Simulation summary

rev-vdW-DF2 predicts that adsorbed Al(CH3) on the Al-terminated γ-phase TiAl(110) slab with a preadsorbed C coverage of 11.0 nm⁻² (surface cell area 1.37 nm²) (remark: the surface itself rearranges; the layer rearranges into a lower form than its reference; may include a further rebuilding of the surface) has a net Bader charge on the adsorbate of 0.96 e, a work function change on adsorption of -0.04 eV and a highest harmonic wavenumber of the adsorbate of 3014 cm-1.
rev-vdW-DF2 gives Si-terminated PtSi(011) (axes b < a < c) precovered with 5.1 F per nm² with one more adsorbed F atom (surface cell area 1.58 nm²) (remark: the surface itself rearranges) a net Bader charge on the adsorbate of -0.84 e, a work function change on adsorption of 0.05 eV and a highest harmonic wavenumber of the adsorbate of 675 cm-1.
rev-vdW-DF2 predicts that Ni(CH2CHCH2)Cp adsorbed on Ni-terminated δ-Ni2Si(100) (axes b < a < c) precovered with 5.7 CH3 per nm² (surface cell area 1.05 nm²) has a net Bader charge on the adsorbate of -0.01 e, a work function change on adsorption of -0.24 eV and a highest harmonic wavenumber of the adsorbate of 3188 cm-1.
rev-vdW-DF2 gives SiH3SiHSiH3 adsorbed on the Si-terminated CoSi2(111) surface pre-covered by 9.0 Cl nm⁻² (surface cell area 1.12 nm²) (remark: the layer rearranges into a higher form than its reference, and a lower one may exist; may include a further rebuilding of the surface) a net Bader charge on the adsorbate of 0.09 e, a work function change on adsorption of -0.40 eV and a highest harmonic wavenumber of the adsorbate of 2278 cm-1.
rev-vdW-DF2 gives N2H4(ads) on Rh(211) precovered with cyclopentadienyl (Cp) groups at 1.7 per nm² (surface cell area 1.78 nm²) (remark: the search may have missed a lower arrangement of the layer) a net Bader charge on the adsorbate of 0.21 e, a work function change on adsorption of -0.60 eV and a highest harmonic wavenumber of the adsorbate of 3406 cm-1.
rev-vdW-DF2 gives CH3CHOH adsorbed on Ru(0001) precovered with 9.8 CO per nm² (1.02 nm² cell) (remark: includes a transfer of charge that depends on the cell, and is probably overstated) a net Bader charge on the adsorbate of 0.85 e, a work function change on adsorption of -1.55 eV and a highest harmonic wavenumber of the adsorbate of 3081 cm-1.
r²SCAN+rVV10 predicts that Pt(MeCp)Me3 adsorbed on bare β-Si3N4(0001) (molecular adsorbate, areal density 0.67 nm⁻²) (remark: partly dissociated, with a bond stretched by over 18%; the surface is metastable, as it has a lower form; at best metastable, as a reacted form is lower in r2SCAN+rVV10) has a net Bader charge on the adsorbate of -0.11 e and a vacuum level shift on adsorption of -1.25 eV.
rev-vdW-DF2 gives CH3CH2CH2CH2 on θ-CuAl2(101), Al/Cu termination a net Bader charge on the adsorbate of -0.69 e, a work function change on adsorption (one adsorbate per 1.41 nm²) of -0.17 eV and a highest harmonic wavenumber of the adsorbate of 3000 cm-1.
rev-vdW-DF2 predicts that atomic C adsorbate on the NiAl(100) surface with Al termination has a net Bader charge on the adsorbate of -2.65 e, a work function change on adsorption (one adsorbate per 1.0 nm²) of 0.02 eV and a highest harmonic wavenumber of the adsorbate of 573 cm-1.
r²SCAN+rVV10 predicts that adsorbed Ru(EtCp)2 on an adsorbate-free Al(111) surface (molecular adsorbate, areal density 0.91 nm⁻²) (remark: some Bader basins are ill defined) has a net Bader charge on the adsorbate of -0.09 e.
rev-vdW-DF2 gives WOCl4 adsorbed on Si-terminated tetragonal WSi2(112) precovered with 3.2 N(CH3)2 per nm² (1.24 nm² cell) a net Bader charge on the adsorbate of -1.62 e, a work function change on adsorption of 1.03 eV and a highest harmonic wavenumber of the adsorbate of 698 cm-1.
rev-vdW-DF2 predicts that SiH2CH3 adsorbed on Si-terminated IrSi(011) (axes b < a < c) precovered with 4.4 PF3 per nm² (surface cell area 1.57 nm²) has a net Bader charge on the adsorbate of 0.36 e, a work function change on adsorption of -0.20 eV and a highest harmonic wavenumber of the adsorbate of 3092 cm-1.